| Compound | Case | Functional | Remark | Result |
|---|---|---|---|---|
| interstitial Cu in a-Si:H with 10 at.% H | mean over cells' lowest sites | HSE06 on r2SCAN geometries | not checked against measurements; a learned potential made the glass; charge or spin leaves the guest in some cells | E(+/0) - E$_{VBM}$ 0.95 eV; E(0/−) - E$_{VBM}$ 0.98 eV |
| wurtzite-structure GaN with 12.5% cation-site occupancy by titanium and 4.17% charge-compensating metal-site vacancies | stress-free, one quasi-random Ga40Ti6N48 cell, lowest unconstrained path found for polarization reversal in 48 formula units | LDA | not checked against measurements | ΔE$_{sw}$ (switching barrier) 106.6 meV per formula unit |